Calculated properties

Formula & Functional & Remark & Result \\
\hline
cubic Ag(100) on a tetragonal Zn₃P₂(001) substrate & r²SCAN+rVV10 & - & shortest distance across the interface 2.54 angstrom; interface dipole potential step ΔV 0.149 eV \\
R-3m KPrS2(10-14) on P63/mmc MoTe2(0001) & r²SCAN+rVV10 with HSE06 band edges & 4f levels left out & ΔE_v (KPrS₂ relative to MoTe₂) -0.377 eV; ΔE_c (KPrS₂ relative to MoTe₂) 1.49 eV \\